Calculated properties

| formula | system | theory | remark | result |
|---|---|---|---|---|
| isolated slab with 8 metal-atom layers built from bulk ferroelectric Pca21 Hf0.5Zr0.5O2 in the (100) orientation | polar along c, Hf and Zr ordered in alternate layers, after adsorption of 2 H2O on each face of the 26 Å² cell | r2SCAN+rVV10 | not checked against measurements | vertical distance from cation layer 7 to cation layer 8, counted from the surface with positive bound charge 2.648 Å |
| amorphous oxide of Ga and Zn in the atomic ratio 5:1 | Zn atom (bonded to 4 O; 2.94 Å from the defect) at an O vacancy holding one H (charge +1; as H on metal; the missing O was bonded to 3 Ga; nearest metals Ga at 2.0 Å, Ga at 2.4 Å, Ga at 2.5 Å, Ga at 3.1 Å and Zn at 3.5 Å) | r2SCAN | such values missed their lab check; a learned potential made the glass | ⁶⁷Zn quadrupole coupling constant (C_Q) -24.6 MHz; EFG tensor asymmetry 0.78 |
| ferroelectric orthorhombic HfO2 | Sc substituting for Hf (ScHf) | r2SCAN with HSE06 band edges + a polaron self-interaction correction | less sure for a partly filled d or f shell; a charge may not be stable; the host's gap may be too narrow; this method missed its lab check | E(+1/0) - E_VBM 0.74 eV; donor ionization energy (+1/0) 5.34 eV; acceptor ionization energy (0/-1) 0.89 eV; E_CBM - E(0/-1) 5.19 eV |
| bare W(110) | reaction Mo(NMe2)4 → Mo(NMe2)3* + NMe2* (Mo(NMe2)4 = tetrakis(dimethylamido)molybdenum), 1.13 nm² cell, gas at 10 Pa | transition-state theory on optB88-vdW//r2SCAN+rVV10 | r2SCAN+rVV10 missed its lab check on sticking probabilities; a higher saddle may lie on the way; a lower, reacted state exists; other bonds change too; the adsorbed molecule has a nearly broken bond | Arrhenius activation energy for reaction from the adsorbed state (250 °C) 0.04 eV; log10 k_fwd (k_fwd in s⁻¹, adsorbed reactant) at 250 °C 12.6 |
| the gas-phase reaction MoO2(acac)2 + NH3 → MoO2(NH2)(acac) + Hacac | acac: acetylacetonato | ωB97M(2)//PBE0-D3(BJ) | not checked against measurements | heat of reaction at 298 K (ΔH, negative if exothermic) 76.5 kJ mol⁻¹ |
| indium- and tantalum-codoped HfO2, space group Pbcn (No. 60), cation-site fractions 6.25% In and 6.25% Ta | relaxed lattice parameters and positions (zero stress), one Hf28In2Ta2O64 SQS, no configurational averaging | LDA | not checked against measurements | energy relative to the polar orthorhombic Pca2_1 phase 104.0 meV per formula unit |
| amorphous Al2O3 with 7.2 OH/nm² | reaction [C6H5S]* + MoCl5 → Cl* + [C6H5S]MoCl4 at a full inhibitor layer of benzenethiol (bound by PhSH + OH* → C6H5S* + H2O; 2.7 per nm²), less one molecule per cell,, 1.11 nm² supercell | HSE06-D3(BJ)//r2SCAN+rVV10 | not checked against measurements; one patch of a glass that a learned potential made; the slab has a lower form | reaction energy from the separated reactants to the adsorbed products -1.73 eV; energy of the separated products relative to the separated reactants -0.60 eV |
| the gas-phase oxidative addition PtCl2(CO) + HCl → PtHCl3(CO) | - | PBE0-D3(BJ)//ωB97X-D3(BJ) | the same calculation in ωB97M-V missed its lab check on activation energies | enthalpy of the singlet transition state relative to the separated reactants at 298 K 6.7 kJ mol⁻¹ |
| Si(111) capped by a monolayer of H, one on each topmost Si | etch step (*Si)GeH(OH)2 + H2O(g) → *SiH + GeH(OH)3(g) (H2O breaking the last Ge-Si back bond), 1.15 nm² surface cell | transition-state theory on RPBE//r2SCAN+rVV10 | r2SCAN+rVV10 missed its lab check on barriers | log10 of the reaction rate per free site (s⁻¹) from the gas at 1 Torr and 25 °C -25.2; log10 of the reaction rate per free site (s⁻¹) from the gas at 1 Torr and 250 °C -13.6; log10 of the reaction rate per free site (s⁻¹) from the gas at 1 Torr and 600 °C -7.3 |
| gas-phase reaction BI → B + I | - | a collision-limit estimate on PBE0-D3(BJ) | not checked against measurements | log10 of an upper bound on the high-pressure rate constant in s⁻¹ at 200 °C -21.5; log10 of an upper bound on the high-pressure rate constant in s⁻¹ at 300 °C -15.1; log10 of an upper bound on the high-pressure rate constant in s⁻¹ at 400 °C -10.6 |
| amorphous multicomponent oxide with In, Ga and Zn cations in a mole ratio of 5:1:3 | In atom (bonded to 6 O; 3.95 Å from the defect) at an O vacancy (charge 0; the missing O was bonded to 3 In and 1 Zn; nearest metals Zn at 1.6 Å, In at 2.0 Å, In at 2.2 Å, In at 2.4 Å and In at 3.6 Å) | HSE06 on r2SCAN geometries | such values missed their lab check, which had only other elements; a learned potential made the glass; it may ionize in a larger cell | nuclear quadrupole interaction constant C_Q(¹¹⁵In) 209 MHz |
| iridium cluster containing 2 atoms, supported on copper(111) | best structure from the search, no reaction with the substrate | PBEsol | the same calculation in r2SCAN+rVV10 missed its lab check | E_b = [n E_adatom/slab − E_cluster/slab − (n − 1) E_slab]/n 0.77 eV; energy required to detach a single atom from the cluster onto the bare surface as an isolated adatom 1.55 eV; E_form per atom (vs. bulk metal) 2.71 eV; average energy per atom needed to remove all atoms of the cluster from the surface to vacuum as free atoms 5.67 eV |
| additional Cl atom in a-Ti42Si8N50 | in one cell, at the highest saddle of the easiest endless path, with nearby atoms Ti 2.24, Ti 2.37, Si 2.44, Ti 2.47, N 2.57 Å away, without zero-point energy | RPBE on rescaled r2SCAN geometries | not checked against measurements; for H in metallic glasses such barriers are mostly above the measured ones; a learned potential made the glass | activation energy for permeation per atom relative to Cl2 gas 2.56 eV |
| amorphous multicomponent oxide with In, Ga and Zn cations in a mole ratio of 1:2:1 | O atom (bonded to 2 Ga and 1 Zn; 3.19 Å from the defect) at interstitial H (charge -1; as a hydroxyl; nearest metals Ga at 2.5 Å, Ga at 2.6 Å, Zn at 2.6 Å, In at 2.8 Å and Ga at 2.8 Å) | LAK on r2SCAN geometries | such values missed their lab check; a learned potential made the glass; it may ionize in a larger cell; metals trap two of the electrons, and in HSE06 such forms are almost never as stable as charge +1 | electric quadrupole coupling constant C_Q of the O-17 nucleus 4.53 MHz |
| oxygen vacancy near the a-HfO2/a-InGa3Zn2O8 interface | 0.9 Å from interface 2 in a-HfO2, coordinated by 2 Hf and 1 Zn | r2SCAN | one site in one model; not converged with the cell's size; a lower structure may be missing; the same calculation in HSE06 missed its lab check | Hubbard U of the defect level, U_eff, with q = +1 as the middle charge state -0.75 eV |
| c(4×4)α reconstruction of clean GaAs(001) | reaction AsH3(g) → AsH2* + H* (dissociative adsorption; AsH2 goes to the Ga atom and H to the As atom) at the two atoms of one dimer (bare Ga and bare As), middle dimer of the dimer group, 1.28 nm² slab cell | r2SCAN+rVV10 | not checked against measurements | adsorption energy of the reactant before it reacts (negative values mean binding) -0.64 eV; reaction energy with the separated reactants as the zero of energy, to the product -0.65 eV |
| reaction TiI4(g) + 4 SiH4(g) → TiSi2(s) + 2 SiI2(g) + 8 H2(g), per TiI4 consumed | - | CCSD(T) with measured sublimation enthalpies and rev-vdW-DF2's formation energy of the solid | - | Δ_rH(298 K) 2.06 eV |
| diamond(111), with one H on each top C atom | reaction C-H* + MoO2Cl2 → C-MoO2Cl* + HCl (ligand exchange on a hydrogen-ended surface), 0.88 nm² surface cell | transition-state theory on HSE06-D3(BJ)//r2SCAN+rVV10 with a ωB97M-V cluster correction | not checked against measurements; its electronic state is in doubt | log10 k (s⁻¹) for barrier crossing from the adsorbed state, 100 °C -36.9; log10 k (s⁻¹) for barrier crossing from the adsorbed state, 200 °C -26.4; log10 k (s⁻¹) for barrier crossing from the adsorbed state, 300 °C -19.5; log10 k (s⁻¹) for barrier crossing from the adsorbed state, 400 °C -14.7 |
| amorphous Si3N4 with 4.3 NH2 and 4.3 NH per nm² | reaction N-H* + TiBr4 → N-TiBr3* + HBr, 1.16 nm² cell | optB88-vdW//r2SCAN+rVV10 | r2SCAN+rVV10 missed its lab check on barriers; its edge-sharing tetrahedra may be unusually reactive; one patch of a glass that a learned potential made; the saddle may be that of another motion; the slab has a lower form | transition-state energy relative to the separated reactants -0.59 eV |
| the reaction CH2* + O* → CH* + OH* on Ir(111) | - | optB88-vdW//rev-vdW-DF2 | not checked against measurements | reaction energy at infinite separation of the adsorbed species -0.42 eV |
| thermal ALD of Al3Sc on Al/Sc-terminated Al3Sc(111) from Sc(acac)3, then Al(C2H5)3 | doses: 10 Pa for 2 s then 100 Pa for 10 s, with 5 s purges, acac: acetylacetonate | a mean-field microkinetic model on r2SCAN+rVV10//rev-vdW-DF2 (worse than guessing on published processes) | this model missed its lab check; the model has no sink for the precursor's carbon, so any that stays limits growth; no growth of Al3Sc, with solid C favoured; that may be false, as this functional puts deposition too far uphill | net Al GPC at 200 °C 0.00 atoms/nm²; net Sc GPC at 200 °C 0.00 atoms/nm² |
| an interstitial H2 molecule in amorphous InGaZnO4 of low density (5.53 g/cm³) | - | HSE06 (relaxed in HSE06) | a learned potential made the glass; not checked against measurements | standard deviation across sites next to voids of the minimum single-jump diffusion barrier of H2 (q = 0) 0.26 eV; SD across sites bordering voids of the minimum one-step dissociation barrier of H2 to M–H and OH (charge state 0) 0.23 eV |
| the reaction CCHCHCHCC* → CCCHCHCC* + H* on Al/Ni-terminated NiAl(110) | - | rev-vdW-DF2 | this method missed its lab check | activation energy (E_a) relative to the adsorbed reactant state 1.02 eV |
| free-standing (110) film of 8 cation layers cut from zinc blende (F-43m) GaN | indexed with a = 4.5 Å, b = 4.5 Å, c = 4.5 Å, no adsorbates | r2SCAN+rVV10 | not checked against measurements | avg. cation Bader charge, cation layer no. 1 from surface, avg. of both faces 1.52 e; avg. cation Bader charge, cation layer no. 2 from surface, avg. of both faces 1.60 e; avg. cation Bader charge, cation layer no. 3 from surface, avg. of both faces 1.60 e; avg. cation Bader charge, cation layer no. 4 from surface, avg. of both faces 1.61 e |
| amorphous SiO2 with a surface OH density of 4.1 nm⁻² | etch step (*O)2SiF2 + CF2(g) → (*O)SiF2-CF2-*O (CF2 inserting into the Si-O back bond; once the site has reacted with 1 HF), initial bond lengths of one Si at the site: Si–F 1.57, 1.58 Å and Si–O 1.59, 1.61 Å, 1.61 Å bond cleaved, 1.45 nm² cell | HSE06-D3(BJ)//r2SCAN+rVV10 | not checked against measurements; one patch of a glass that a learned potential made; one site of one small amorphous model; the surface is metastable, as it has a lower form | ΔE_ads prior to reaction (< 0 when bound) -0.35 eV; product energy minus the sum of the isolated reactant energies -0.97 eV; energy of reaction from isolated reactants to product at the most favorable site sampled -1.03 eV |
| SiGe (F-43m) with C on 6.25% of the Si sites (1.5×10²¹ cm⁻³) | ordered alloy, periodic array of neutral dopants, at the undoped r2SCAN lattice | r2SCAN | not checked against measurements | ⟨Δa/a⟩ expected on full cell relaxation -1.025 %; Δa/a per unit doping concentration -6.99 Å^3; calculated lattice-strain contribution to the doping-induced band gap change -0.047 eV |
| self-trapped holes (peroxide, charge state +2) in amorphous Ga-Zn-O (Ga:Zn = 2:1) | on atoms within a few angstroms of one oxygen site at the valence band top, originally bonded to gallium at 1.82 Å and zinc at 1.90 and 1.93 Å | r2SCAN | a learned potential made the glass; not checked against measurements, and a related check on crystals missed; a single hole may be bound too weakly; one site in one model; the holes would rather be in the valence band | effective two-electron correlation energy (U_eff) 0.05 eV |
| O vacancy occupied by a single H atom in amorphous In-Ga-Zn-O (In:Ga:Zn = 1:4:1) | +1 charge state, H coordinated to two Zn (1.71, 1.79 Å) and one In (2.32 Å), nearest O 2.61 Å from H | r2SCAN | a learned potential made the glass; this method's wavenumbers just missed their lab check | highest harmonic wavenumber of H 1289 cm-1; Bader charge on H -0.47 e |
| one Ag atom on a substrate-free 1T-HfSe2 single layer with an isolated Se vacancy in the upper atomic plane of Se | at the first-order saddle point of the penetration path | r2SCAN+rVV10 | - | h above the central plane of the sheet -0.29 Å; Bader charge on the Ag atom -0.46 e; nearest-neighbor Ag–Se distance 2.61 Å; nearest-neighbor Ag–Hf distance 2.61 Å; structural deformation energy of the sheet 0.96 eV |
| gas-phase reaction InH(NH2)⁻ → InH + NH2⁻ | - | ωB97M-V//ωB97X-D3(BJ) | not checked against measurements; a structure keeps a stray imaginary mode | 0 K dissociation energy 2.51 eV |
| wurtzite Al0.75Sc0.25N with Zn on 6.25% of the cation sites and compensating vacancies on 2.08% of the N sites | stress-free, one quasi-random Al33Sc12Zn3N47 cell | HSE06 | this method missed its lab check | calculated energy band gap (counting any defect levels) 2.91 eV |
| (2,4-dimethylpentadienyl)(ethylcyclopentadienyl)ruthenium adsorbed on bare RuAl(110) | molecular adsorption, coverage 1.00 nm⁻² | r2SCAN+rVV10 | partly dissociated, with a bond stretched by over 18% | net QTAIM charge of the adsorbate -1.45 e; work function shift upon adsorption -1.41 eV |